DFT results

Compound, Case, Functional, Remark, Equilibrium charge state for E_F = E_VBM of 4H-SiC [e], Defect charge state with the Fermi level at the conduction band edge of 4H-SiC [e]
an O vacancy with added OH near the interface of nitrided SiO2 on the polar faces of 4H-SiC, "0.9 Å into the amorphous SiO2 from interface 1, the Si face, (0001), of 4H-SiC against nitrided SiO2", HSE, one site in one model; shallow levels aren't counted; a lower structure may be missing, 1, -1